{"compound": "Ca5CuPb3", "space_group": "P63/mcm, #193", "method": "r²SCAN, for the best-conducting or the mean polarisation", "remark": "above a zero of ε1 at 0.95 eV that is too damped to count", "energy of the lowest plasmon for the best-conducting or the mean polarisation [eV]": 11.31}
{"compound": "La3Ni2B2N3", "space_group": "I4/mmm", "system": "(112) surface, no spin", "method": "r2SCAN meta-GGA", "work function [eV]": 2.32}
{"compound": "Fe5IrSi2", "space_group": "P-4m2, #115", "method": "r2SCAN meta-GGA", "largest atomic moment [μB]": 2.82, "magnetisation [T]": 1.46, "size of the spin polarisation at Fermi level [%]": 26, "lead of parallel spins over the best other order [meV per magnetic atom]": 89}
{"compound": "YHfZr2N4", "space_group": "R3m, #160", "system": "(01-18) facet", "method": "r2SCAN meta-GGA", "surface energy [J/m²]": 1.51}